Relaxed structures from a DFT study of these cases:
- a Si dangling bond (backed by three N) with added F near the interface of Si3N4 on the polar faces of GaN
- a Si dangling bond (backed by three N) near the interface of Si3N4 on the polar faces of GaN

They can include metastable forms and reference structures, such as a clean host or a free molecule. Learned potentials proposed many of the starting structures, and made any amorphous part.

A periodic cell (FGa75H20N146Si50), relaxed in r2SCAN:
292
Lattice="11.4786 0 0 -0.4415 11.4701 0 -0.2932 -0.2245 23.9293" pbc="T T T"
N 10.167 1.223 0.45
N 0.049 6.618 0.555
N 9.193 4.387 0.701
N 1.685 0.421 0.838
N 7.007 1.943 0.782
N 3.838 2.706 0.841
N 0.771 3.559 0.845
N 6.149 4.963 0.771
N 2.168 8.848 0.83
N 10.543 9.623 0.76
N 4.293 11.086 0.776
N 3.065 5.767 0.861
N 8.314 7.342 0.914
N 5.266 8.067 0.881
N 7.429 10.376 0.975
Ga 8.743 2.487 1.269
Ga 10.149 7.822 1.344
Ga 9.239 10.967 1.312
Ga 6.53 0.251 1.431
Ga 0.412 1.673 1.366
Ga 5.698 3.151 1.401
Ga 10.961 4.862 1.431
Ga 4.762 6.246 1.41
Ga 1.8 7.021 1.376
Ga 0.854 10.176 1.402
Ga 3.37 0.899 1.458
Ga 2.592 4.08 1.472
Ga 7.855 5.544 1.472
Ga 3.92 9.33 1.485
Ga 6.998 8.596 1.55
N 0.363 1.734 3.338
N 8.803 2.495 3.272
N 10.976 4.825 3.345
N 10.113 7.841 3.299
N 9.227 10.927 3.283
N 6.541 0.183 3.383
N 3.479 0.941 3.404
N 5.664 3.247 3.361
N 2.579 3.996 3.41
N 7.885 5.541 3.384
N 4.824 6.307 3.378
N 1.702 7.083 3.353
N 7.01 8.603 3.45
N 3.917 9.355 3.403
N 0.822 10.116 3.364
Ga 1.689 0.445 3.996
Ga 10.1 1.227 3.992
Ga 7.018 1.983 3.959
Ga 3.91 2.727 4.029
Ga 0.813 3.502 4.005
Ga 9.22 4.259 3.989
Ga 6.109 5.018 4.019
Ga 3.034 5.799 3.988
Ga -0.043 6.596 4.018
Ga 8.359 7.328 4.017
Ga 2.132 8.854 4.024
Ga 10.537 9.639 3.976
Ga 7.462 10.417 4.001
Ga 5.236 8.074 4.054
Ga 4.351 11.149 4.051
N 7.015 1.981 5.925
N 9.224 4.269 5.933
N 3.031 5.801 5.947
N 10.536 9.643 5.93
N 7.462 10.41 5.948
N 1.695 0.452 5.961
N 10.101 1.217 5.95
N 3.911 2.739 5.975
N 0.819 3.505 5.954
N 6.123 5.027 5.956
N -0.057 6.579 5.959
N 8.353 7.341 5.952
N 5.235 8.091 5.984
N 2.139 8.871 5.967
N 4.352 11.155 5.991
Ga 6.567 0.203 6.599
Ga 3.455 0.962 6.623
Ga 0.388 1.727 6.628
Ga 8.771 2.486 6.586
Ga 5.681 3.239 6.593
Ga 2.587 4.019 6.605
Ga 10.99 4.785 6.593
Ga 7.892 5.548 6.563
Ga 4.793 6.295 6.601
Ga 1.723 7.082 6.597
Ga 10.113 7.874 6.603
Ga 7.012 8.621 6.575
Ga 3.903 9.367 6.612
Ga 0.817 10.146 6.623
Ga 9.223 10.906 6.61
N 8.769 2.495 8.533
N 5.675 3.237 8.539
N 11.005 4.789 8.539
N 7.89 5.563 8.495
N 4.798 6.288 8.543
N 1.73 7.088 8.534
N 10.122 7.903 8.546
N 7.006 8.627 8.514
N 3.9 9.356 8.546
N 6.556 0.195 8.556
N 3.454 0.967 8.574
N 0.398 1.726 8.595
N 2.587 4.018 8.559
N 0.826 10.146 8.589
N 9.223 10.907 8.565
Ga 9.217 4.3 9.127
Ga -0.04 6.599 9.139
Ga 8.345 7.353 9.116
Ga 5.242 8.083 9.14
Ga 10.096 1.226 9.197
Ga 7.002 1.982 9.188
Ga 3.907 2.75 9.223
Ga 0.844 3.512 9.247
Ga 6.137 5.017 9.159
Ga 3.024 5.8 9.206
Ga 2.144 8.858 9.229
Ga 7.452 10.398 9.188
Ga 4.325 11.141 9.176
Ga 1.715 0.44 9.286
Ga 10.556 9.68 9.287
N 9.214 4.341 11.046
N 8.359 7.379 11.024
N 10.074 1.243 11.133
N 7.004 1.974 11.149
N 6.151 4.99 11.106
N 3.018 5.803 11.148
N -0.038 6.633 11.054
N 5.253 8.051 11.069
N 4.282 11.097 11.106
N 3.906 2.76 11.174
N 0.84 3.526 11.239
N 2.156 8.835 11.184
N 7.435 10.401 11.151
N 1.723 0.426 11.261
N 10.565 9.746 11.312
Ga 6.481 0.169 11.703
Ga 8.787 2.567 11.697
Ga 10.975 4.869 11.657
Ga 7.885 5.623 11.707
Ga 4.81 6.259 11.712
Ga 10.11 7.895 11.719
Ga 7.009 8.588 11.694
Ga 5.676 3.226 11.783
Ga 1.691 7.053 11.83
Ga 3.944 9.287 11.759
Ga 3.493 0.965 11.869
Ga 0.361 1.71 11.856
Ga 2.614 4.054 11.933
Ga 9.134 11.002 11.87
Ga 0.94 10.104 12.021
H 3.716 1.12 13.445
H 0.226 1.517 13.393
N 6.1 0.045 13.528
N 8.976 2.947 13.545
N 10.817 5.199 13.588
N 8.103 5.768 13.613
N 5.02 6.116 13.604
N 10.024 7.813 13.605
N 7.002 8.272 13.569
N 4.077 8.694 13.741
N 2.95 4.288 13.806
N 1.425 7.129 13.754
N 9.029 -0.002 13.927
N 5.577 3.154 13.873
H 0.006 4.532 14.008
N 1.582 9.814 13.975
H 6.548 3.407 14.098
Si 9.171 4.571 14.074
Si 8.424 7.414 14.122
H 4.28 9.628 14.132
Si 5.517 7.623 14.205
Si -0.2 6.84 14.273
Si 4.552 4.672 14.364
H 0.469 2.652 14.474
Si 2.413 8.336 14.498
H 9.311 10.956 14.48
Si 5.604 1.351 14.585
Si 6.951 11.193 14.596
Si 8.846 1.719 14.714
N 0.563 3.4 15.166
N 7.264 1.391 15.276
Si 2.184 3.917 15.282
Si 0.908 10.592 15.272
N 1.516 0.801 15.531
N 9.216 4.321 15.741
N 10.683 10.619 15.704
N 8.503 7.851 15.801
N 4.656 0.458 15.904
N 10.104 1.828 15.921
N 3.371 2.742 15.856
N 5.726 7.67 15.901
N 6.553 10.173 15.857
N -0.385 6.794 16.027
N 4.684 4.85 16.095
Si 10.623 3.454 16.179
N 2.857 8.039 16.186
Si -0.111 0.781 16.305
Si 3.025 1.179 16.289
H 9.03 5.105 16.351
N 1.955 5.263 16.418
Si 7.1 8.617 16.428
Si 9.787 7.597 16.898
Si 4.446 7.926 16.941
N 1.317 10.023 16.915
Si 5.29 10.849 16.903
H 6.416 2.061 17.048
Si 4.535 3.355 16.989
Si 3.449 5.421 17.231
Si 0.498 5.754 17.159
Si -0.337 10.173 17.323
N 11.071 4.204 17.624
Si 2.547 9.151 17.605
N 4.281 9.572 17.575
N 5.695 2.358 17.714
F 6.779 5.92 17.729
N 2.594 1.365 17.938
N -0.164 0.283 18.033
N 10.344 8.89 17.973
N 9.394 6.443 18.104
N 7.321 8.769 18.056
N 6.865 0.086 18.166
N 3.498 4.011 18.211
N 4.061 6.721 18.159
H 2.057 0.619 18.355
N 0.612 6.736 18.608
H 8.751 2.117 18.65
Si 7.937 5.971 18.786
Si 7.355 10.235 18.826
Si 2.652 2.749 18.939
Si 5.94 1.247 19.118
N 9.639 2.178 19.144
Si 10.063 3.863 19.056
N 8.354 4.394 19.306
Si 10.331 0.643 19.441
Si 10.573 6.505 19.374
N 2.127 8.84 19.354
N 8.94 10.635 19.591
Si 10.083 9.283 19.651
N 4.925 -0.032 19.924
Si 4.301 6.262 19.872
N 1.251 3.022 19.954
Si 1.625 7.251 19.95
N 10.909 4.973 20.092
N 3.738 2.343 20.18
N 5.435 4.876 20.197
N 2.563 5.832 20.288
N 7.51 6.681 20.29
N 6.517 9.768 20.268
N 6.382 2.448 20.357
Si 7.115 4.014 20.42
N 9.893 7.755 20.36
N 2.11 0.317 20.495
N 4.887 7.841 20.526
Si 1.116 4.647 20.611
Si 6.566 8.033 20.612
N -0.048 9.862 20.622
Si 1.691 10.062 20.578
Si 3.735 0.767 20.787
Si 4.893 3.349 20.768
Si 4.707 9.793 20.752
Si 1.11 1.599 21.047
H -0.398 10.692 21.12
N 10.977 0.915 21.157
Si 8.73 7.191 21.445
H 0.185 8.226 21.543
N 0.717 7.357 21.583
N 3.098 9.895 21.676
Si 7.132 10.205 21.844
N 7.7 8.491 22.039
N 8.368 0.263 22.213
N 7.387 4.256 22.177
N 0.786 4.814 22.33
N 4.536 3.623 22.436
N 9.576 5.985 22.404
N 5.477 10.22 22.38
N 4.043 0.945 22.468
Si 9.83 1.247 22.514
N 1.666 2.292 22.537
N 10.135 3.016 22.536
H 5.549 6.098 22.584
H 7.628 0.753 22.745
Si -0.123 6.223 22.67
Si 8.978 4.346 22.858
Si 5.814 4.692 22.948
Si 3.418 2.411 23.046
Si 3.998 10.843 22.954
Si 0.39 3.342 23.053
H 1.927 8.62 23.737
H 10.301 9.426 23.67
H 7.925 7.205 23.832
H 5.002 7.888 23.789
H 6.952 10.045 23.916
